| Crystal | Symmetry | System | Functional | Remark | Result |
|---|---|---|---|---|---|
| Cs2FN | Imm2 | - | PBEsol | without LO-TO splitting | highest zone-center phonon frequency 244 cm-1 |
| GeMoSi | I4mm | As_Ge, 1 of 9 replaced | PBE | - | density of states within about 0.4 eV of the Fermi level 0.215 states/eV per atom |
| AgZr2 | - | (001)-oriented slab, ca. 12 Å thick | r²SCAN | - | work function 3.76 eV |
| CuInSSe | Cc | - | PBE | - | shortest distance between two atoms 2.311 Å |
| HfZr2N3 | I4/mmm | - | SevenNet-l3i5 (machine-learned potential) | - | bulk modulus 247 GPa |
| t-HfO2(100) surface | - | 9.0-Å-thick slab | PBE | - | surface energy 1.44 J/m2 |
| Ga2N5Sc3 | I4/mmm | - | r²SCAN | - | hole mass (harmonic mean over directions) 0.330 m_e |
| BaSe2(010) surface | C2/c | 9.6-Å-thick slab | PBE | - | electron affinity 3.22 eV |
| MgCdZnO3 | P3m1 | neutral Zn vacancy, 24-atom cell | PBEsol | - | mean outward shift of the defect site's first shell of neighbours 0.132 Å; largest shift of a host atom 0.150 Å |
| Al3GaIn2N6 | Cm | - | PET-MAD-S 1.6+D3(BJ) (machine-learned potential) | - | volume 12.0 Å³/atom |
| MoO4Ta | Pm | 2D sheet, 2 ML | rev-vdW-DF2 | - | cleavage energy 0.31 J/m2 |
| PtS2Se2Sn | P3m1 | Sb_S (site 2 of 2), 1 of 8 replaced | LDA | doubtful: it includes the strain energy of another functional's geometry | substitution energy 1.53 eV |